Computed values

According to r²SCAN+U+rVV10, KCaMnBr5 (C2/c) has a total magnetic moment per atom of 0.00 Bohr magnetons per atom. At the r2SCAN meta-GGA level, CoPt9Sn2 (P4/mmm, tetragonal) shows a cell volume per atom of 15.7 A^3/atom.